transition-state theory on HSE06-D3(BJ)//r²SCAN+rVV10 predicts that the etch step (*Si)2(*SiH)Si(NH2) + HF(g) + H2O(g) → (*Si)(*SiH)SiF(NH2) + *SiH + H2O(g) (HF breaking the Si-Si back bond, with H2O as the proton's relay) on Si(100)-(2×1), with one NH2 and one H on each dimer, and every NH2 on the same side of the row (1.18 nm² cell) (remark: r2SCAN+rVV10 missed its lab check on barriers) has a log10 of the rate constant of crossing the barrier in s⁻¹ (from the adsorbed state, 25 °C) of -23.6, a log10 of the rate constant of crossing the barrier in s⁻¹ (from the adsorbed state, 250 °C) of -7.9 and a log10 of the rate constant of crossing the barrier in s⁻¹ (from the adsorbed state, 600 °C) of 0.6.
DD-RSH-CAM gives a platinum substitutional on carbon (Pt_C) in Si2CN4 (space group Aea2, no. 41) a distance from the Pt atom to its nearest neighbour, N (charge +2) of 1.77 Å, a displacement of the Pt atom from the lattice site (charge +2) of 1.22 Å, a distance from the Pt atom to its nearest neighbour, N (charge +1) of 1.83 Å, a displacement of the Pt atom from the lattice site (charge +1) of 1.32 Å, a distance from the Pt atom to its nearest neighbour, N (charge 0) of 1.68 Å and a displacement of the Pt atom from the lattice site (charge 0) of 0.38 Å.
r²SCAN with semicore states predicts that an O atom (bonded to 1 In and 2 Ga at 1.83 to 2.11 Å) (the lower in coupling of 2 such) in a-InGaO (In:Ga = 1:2) (defect-free, quenched sample 7) (remark: such values missed their lab check; a learned potential made the glass) has a quadrupole coupling C_Q of ¹⁷O of 4.77 MHz.
ωB97M-V//r²SCAN+rVV10 gives HCOOH adsorbate on hydroxylated rutile SnO2(110) with surface densities of 4.7 nm⁻² terminal OH and 4.7 nm⁻² bridging OH (coverage 0.78 per nm², intact) (remark: not checked against measurements; depends on the slab's thickness) an adsorption energy (negative if bound) of -0.71 eV.
PBEsol ΔSCF on r²SCAN+rVV10 geometries predicts that a surface O atom (bonded to H and 2 La; 0.1 Å above the adsorbate-free surface's top heavy atom) beside the adsorbed product of the step O-Zr(NEtMe)3* + H2O → O-Zr(NEtMe)2(OH)* + HNEtMe (earlier: Zr(NEtMe)4 binds at O-H and loses NEtMe as HNEtMe) on hydroxylated hexagonal La2O3(0001) with a surface OH concentration of 10.0 × 10¹⁴ cm⁻² (coverage 0.83 per nm²) (remark: its lab check passed, but had no case like this; one of several forms of this termination; the surface is metastable, as it has a lower form; the substrate's O line converged slowly; the product may have lower forms; a little less sure, as it converged slowly) has a core-level O 1s binding-energy shift (relative to the substrate's own line) of 2.06 eV.
harmonic transition-state theory on rev-vdW-DF2 gives the reaction CH3* → CH2* + H* on Rh(211) precovered with 7.5 CH3 per nm² (1.07 nm² cell) (remark: this method missed its lab check on clean surfaces' barriers; an adsorbed state may be short-lived; the layer rearranges into a higher form than its reference, and a lower one may exist) a log10 of the backward rate constant in s⁻¹ (300 °C, per site at unit coverages) of 8.5.
hybrid DFT (HSE06) predicts that the fluorine-magnesium pair (F_O–Mg_Al) in α-Al2O3 (space group R-3c, no. 167) (charge -1, spin 1/2, about C1 symmetry, nucleus: Al with 5 O at 1.83 to 2.04 Å, with the most spin) (remark: this charge is never the stable one) has a quadrupole coupling eQVzz/h of ²⁷Al of -7.68 MHz, a field-gradient asymmetry η of 0.31, a net spin on the atom (in its Voronoi cell) of 0.292 electrons, a net s spin on the atom (in its PAW sphere) of 0.084 electrons, a net p spin on the atom (in its PAW sphere) of 0.065 electrons and a net d spin on the atom (in its PAW sphere) of 0.016 electrons.
r²SCAN+rVV10//rev-vdW-DF2 predicts that the elementary step AlH(CH3)2Cl(ads) + Cu(ads) → AlH(CH3)Cl(ads) + Cu(CH3)(ads) on θ-CuAl2(101) (Al/Cu termination) (remark: this method puts whole depositions too far uphill; a bond is so stretched that an adsorbate may be little more than its pieces) has a reaction energy (each species adsorbed separately) of 0.29 eV.
DFT (r2SCAN) predicts that heavily zinc-doped InAlP2 (P-4m2) with 12.5% indium-site substitution (1.4×10²¹ cm⁻³) (ordered alloy, periodic array of neutral dopants, at the undoped r2SCAN lattice, no spin-orbit coupling) (remark: the same calculation in HSE06 missed its lab check) has a calculated change in the band gap (undoped host with as many holes in jellium) of 0.054 eV, an optical effective mass (undoped host with as many holes in jellium) of 0.702 m_e and a unscreened plasma energy (undoped host with as many holes in jellium) of 1.63 eV.
r²SCAN+rVV10 predicts that the reaction Zr(acnac)2* + F* + Hacnac(g) → Zr(acnac)3* + HF(g) (acnac = 4-iminopent-2-en-2-olate) at the added Zr atom (originally bonded to 6 F) on β-ZrF4(100) with one ZrF4 adunit (1.54 nm² cell) (remark: not checked against measurements; a state may be metastable) has a reaction energy of the ligand's uptake of 0.35 eV.
RPBE gives an individual nickel atom adsorbed on the (111) surface of copper under an equibiaxial compressive strain of 3% (remark: the same calculation in r2SCAN+rVV10 missed its lab check on metal adatoms; functionals disagree on its spin) an adsorption energy from the free atom (negative if bound) of -2.567 eV.
DD-RSH-CAM gives a molybdenum substitutional on zinc (Mo_Zn) in ZnTe (zinc telluride) a distance from the Mo atom to its nearest neighbour, Zn (charge -2) of 2.64 Å and a displacement of the Mo atom from the lattice site (charge -2) of 2.64 Å.
HSE06 (partly with r²SCAN force constants) + T-matrix and Boltzmann transport gives a vanadium substitutional on carbon in 3C-SiC (space group F-43m, no. 216) (charge +1, 2 unpaired electrons, V relaxed off the site, like an interstitial beside a vacancy, no free-carrier scattering) (remark: the same calculation in r2SCAN missed its lab check on dopants that give free carriers; the defect's scattering is probably a little low; leaves out scattering by the defect's spin or reorientation; may not be converged in the phonon mesh) a threshold defect concentration (lowering the lattice thermal conductivity at 300 K by 10%) of 1.6e+18 cm⁻³ and a threshold defect concentration (lowering the lattice thermal conductivity at 300 K by 50%) of 2.6e+19 cm⁻³.
DFT (r2SCAN) gives interstitial hydrogen in amorphous indium gallium magnesium oxide (In:Ga:Mg = 1:1:1) (charge +1, as a hydroxyl whose O is bonded to Mg at 2.09 Å, In at 2.13 Å, In at 2.36 Å, with the next O 2.04 Å from H) (remark: a learned potential made the glass; this method's wavenumbers just missed their lab check) a harmonic O-H stretch wavenumber of 3412 cm-1, a O-H bond length of 0.983 Å and a Bader charge of H of 0.60 e.
harmonic transition-state theory on RPBE//rev-vdW-DF2 predicts that the dissociation of adsorbed SiFI into adsorbed SiF and I on the Co/Si-terminated CoSi2(110) surface has a log10 of the forward rate constant in s⁻¹ (200 °C) of 10.9, a log10 of the forward rate constant in s⁻¹ (300 °C) of 11.2, a log10 of the forward rate constant in s⁻¹ (400 °C) of 11.4 and a log10 of the backward rate constant in s⁻¹ (300 °C, per site at unit coverages) of 5.9.
DFT (r2SCAN) predicts that a Ga atom (bonded to 4 O; to 5 O without the defect; 2.07 Å from the defect) at an O vacancy (charge +2; the missing O was bonded to 1 In and 2 Ga; nearest metals Ga at 2.1 Å, In at 2.1 Å, Ga at 2.6 Å, Ga at 3.0 Å and In at 3.5 Å) in amorphous In-Ga-Zn oxide (In:Ga:Zn = 1:4:1) (remark: not checked against measurements; a learned potential made the glass; without the cell's charged background, about 0.2 eV higher per unit of positive charge; with the core hole its sign may differ) has an initial-state Ga 1s binding-energy shift (relative to its element's mean in the defect-free film) of -0.23 eV and an initial-state Ga 1s binding-energy shift (relative to the same atom without the defect) of 0.28 eV.
DFT (r2SCAN) predicts that grain boundary diffusion of Ti along the Σ5 (310)[001] symmetric tilt grain boundary in fcc Al (remark: this method missed its lab check; may depend on the cell's width) has an activation energy in the easiest direction minus the bulk's of -0.79 eV and an activation energy in the easiest direction minus the bulk's, plus the segregation energy of -0.91 eV.
detailed balance with unit sticking on optB88-vdW//rev-vdW-DF2 predicts that adsorbed HCHO on ε-TaN(10-11) (N termination) (remark: the same calculation in rev-vdW-DF2 missed its lab check on binding energies) has a log10 of the desorption rate constant in s⁻¹ (200 °C) of -15.9, a log10 of the desorption rate constant in s⁻¹ (300 °C) of -10.1 and a log10 of the desorption rate constant in s⁻¹ (400 °C) of -6.1.
r²SCAN+rVV10 gives Pbcn-Hf0.5Zr0.5O2 containing 3.12 at.% Y (cation basis) and 1.56 at.% H (anion basis) (stress-free, one quasi-random Zr16Hf15YO63H cell) a volume per cation site of 36.61 Å³.
r²SCAN-D4/SMD//B3LYP-D4 gives the cleavage of the SiH(OH)-Si backbond by NH2O⁻ in water on an edge of the H-capped Si10 cage model of Si(100) (3 further explicit waters, etchant at 1 mol/L, associative path) (remark: this method missed its lab check) a Gibbs energy barrier at 25 °C (largest rise from the reactants or any minimum reached first) of 40.6 kJ/mol and a log10 of the Eyring rate per bond in s⁻¹ (25 °C, 1 mol/L of etchant) of 5.7.
hybrid DFT (HSE06) predicts that an O vacancy with added N near the interface of amorphous Al2O3 on amorphous InGaZnO4 (1.2 Å into the amorphous Al2O3 from interface 1) (remark: one site in one model; shallow levels aren't counted; the passivant doesn't stay bonded at the defect; includes a wider rearrangement of the stack; a more oxidized form may be more stable; its depth differs with its charge) has a stable charge with the Fermi level at the VBM of amorphous InGaZnO4 of 5 e.
DD-RSH-CAM predicts that a niobium substitutional on aluminum (Nb_Al) in Al2SbAs (space group P-4m2, no. 115) (an ordered alloy) has an emission width at 300 K (electron capture at charge +1) of 0.21 eV.
DFT-PBEsol predicts that the band of the C-O stretch of CO bonded to Ru (mixed with the C-O stretch of CO bonded to W; one mode per cell) at the reacting site before the step W(CO)5* → W(CO)4* + CO* (earlier: W(CO)6 dissociates at its bond to CO) on adsorbate-free Ru(0001) (1.0 nm² cell) (remark: such values missed their lab check in r2SCAN+rVV10) has a harmonic wavenumber of 1986 cm-1.
r²SCAN+rVV10 gives a Mo atom (in C5MoO5; bonded to 5 C, and to Si and Ge of the surface) of reacted Mo(CO)6 (split into C5MoO5 (on Ge and Si) and CO (on Si)) on p(2×2) asymmetric-dimer phase of clean Si0.5Ge0.5(100) (coverage 0.82 per nm²) (remark: one random arrangement of the alloy; other products may be lower) a shortest bond length Mo-C of 2.01 Å, a longest bond length Mo-C of 2.06 Å, a bond length Mo-Si (to the surface) of 2.75 Å, a bond length Mo-Ge (to the surface) of 2.75 Å and a height above the adsorbate-free surface's top heavy atom of 2.0 Å.